Calculated properties

MACE-MPA-0 (machine-learned potential) run on LaZrNi2Ge2 (space group P-3m1) finished: volume = 19 Å³ per atom
DFT-PBEsol run on VFeSb (space group F-43m), -2.4% biaxial strain in the (001) plane finished: density = 8.345 g/cm³, mean distance to the nearest neighbour = 2.454 Å, shortest distance from V to its first shell of neighbours = 2.454 Å, longest distance from V to its first shell of neighbours = 2.454 Å, strain normal to the (001) plane = 1.903 %
DFT-PBEsol run on ordered In0.75Al0.25P0.625As0.375 (space group Cm) (remark: without LO-TO splitting) finished: top optical phonon = 402 cm⁻¹
hybrid DFT (HSE06) run on CoNiGe2Si2 (space group R-3m) finished: lowest optical phonon at the zone centre (negative if imaginary) = 93.47 cm⁻¹